Q: What does r²SCAN+rVV10 give for CsLuS2 (P63/mmc)?
A: The ΔEf is -2.1 eV atom⁻¹.